InGaZnO₄ in the amorphous state, 12 O atoms (those within 4 Å of the defect) at interstitial H (charge -1; as H on metal; nearest metals In at 1.8 Å, In at 1.9 Å, Ga at 3.1 Å, Ga at 3.2 Å and Zn at 3.4 Å) by DFT-r2SCAN (remark: not checked against measurements; a learned potential made the glass; usually not the lowest form at this charge; includes a lasting rearrangement of the glass; without the cell's charged background, about 0.2 eV higher per unit of positive charge) -> mean initial-state O 1s binding-energy shift (relative to the same atoms without the defect) -0.04 eV